First-principles data

[r2SCANh] Zn₈Al₁₅RhO₃₂ in R3̄m: calculated VBM–CBM gap = 4.5 eV